Simulation summary

When negative charge carriers (e⁻) in C5H4Cl2Cu3N3 [#11] is calculated with HSE06 + SOC, the Seebeck coefficient S at T = 600 K and doping concentration 1e+18 cm⁻³ is -696 μV/K, the Seebeck coefficient S at T = 600 K and doping concentration 1e+19 cm⁻³ is -498 μV/K, the Seebeck coefficient S at T = 600 K and doping concentration 1e+20 cm⁻³ is -301 μV/K and the Seebeck coefficient S at T = 600 K and doping concentration 1e+21 cm⁻³ is -110 μV/K. We ran r2SCAN+U on Ni15Ti4O24 (nickel titanium oxide) [#164] and found that its mean phonon frequency ⟨ω⟩ for Ni atoms is 239 cm⁻¹, its mean phonon frequency ⟨ω⟩ for Ti atoms is 364 cm⁻¹ and its mean phonon frequency ⟨ω⟩ for O atoms is 445 cm⁻¹. When negative charge carriers (e⁻) in Y2Ru3Ge5 (yttrium ruthenium germanide) [#72] is calculated with r2SCAN + SOC (remark: The undoped crystal's own electrons and holes change the coefficient by 10 μV/K or more up to 10²¹ per cm³ at 300 K, up to 10²¹ at 600 K and up to 10²¹ at 900 K, and the second set's often at heavier doping and lower temperature too. Those values, of which some even have their sign reversed, hang on the overlap, and on giving electrons and holes the same relaxation time. HSE06 gives these bands no gap), the Seebeck coefficient S at T = 600 K and doping concentration 1e+18 cm⁻³ is 9 μV/K, the Seebeck coefficient S at T = 600 K and doping concentration 1e+19 cm⁻³ is 9 μV/K, the Seebeck coefficient S at T = 600 K and doping concentration 1e+20 cm⁻³ is 4 μV/K and the Seebeck coefficient S at T = 600 K and doping concentration 1e+21 cm⁻³ is -16 μV/K. When BaAu2P4 (barium gold phosphide) [#70] is calculated with r2SCAN meta-GGA, the r.m.s. amplitude of vibration of barium parallel to the a axis at 298 K is 0.134 angstrom, the Ba rms displacement from equilibrium along b, ⟨u_b²⟩^(1/2), at 298 K is 0.158 angstrom, the 298 K rms displacement ⟨u_c²⟩^(1/2) of barium atoms is 0.133 angstrom, the r.m.s. amplitude of vibration of gold parallel to the a axis at 298 K is 0.113 angstrom, the Au rms displacement from equilibrium along b, ⟨u_b²⟩^(1/2), at 298 K is 0.108 angstrom and the 298 K rms displacement ⟨u_c²⟩^(1/2) of gold atoms is 0.125 angstrom. When Ag2TeS [#36] is calculated with r2SCAN + SOC (remark: The undoped crystal's own electrons and holes change the coefficient by 10 μV/K or more up to 10²⁰ per cm³ at 300 K, up to 10²⁰ at 600 K and up to 10²¹ at 900 K, and the second set's often at heavier doping and lower temperature too. Those values, of which some even have their sign reversed, hang on the overlap, and on giving electrons and holes the same relaxation time. r2SCAN can close a real gap. HSE06 gives these bands no gap), the intrinsic σ/τ at 300 K is 44 ×10¹⁸ per Ω m s, the intrinsic σ/τ at 600 K is 45 ×10¹⁸ per Ω m s and the intrinsic σ/τ at 900 K is 47 ×10¹⁸ per Ω m s. We ran r2SCAN + SOC on Ag2GeSeS2 [#36] (remark: The undoped crystal's own electrons and holes change the coefficient by 10 μV/K or more up to 10¹⁹ per cm³ at 900 K, and the second set's often at heavier doping and lower temperature too. Those values hang on the gap, and on giving electrons and holes the same relaxation time. r2SCAN usually makes a gap too narrow. HSE06 gives these bands a gap of 1.45 eV) and found that its n_i(600 K) is 1.6e+16 cm^-3 and its n_i(900 K) is 4.4e+17 cm^-3. We ran r2SCAN meta-GGA on K3B6O10Cl [R3m] and found that its one-dimensional rms displacement of K atoms at 298 K is 0.132 angstrom, its one-dimensional rms displacement of B atoms at 298 K is 0.082 angstrom, its one-dimensional rms displacement of O atoms at 298 K is 0.098 angstrom and its one-dimensional rms displacement of Cl atoms at 298 K is 0.159 angstrom. When negative charge carriers (e⁻) in antiperovskite Sr3GeO [#62] is calculated with HSE06 + SOC, the Seebeck coefficient S at T = 300 K and doping concentration 1e+18 cm⁻³ is -349 μV/K, the Seebeck coefficient S at T = 300 K and doping concentration 1e+19 cm⁻³ is -181 μV/K and the Seebeck coefficient S at T = 300 K and doping concentration 1e+20 cm⁻³ is -74 μV/K.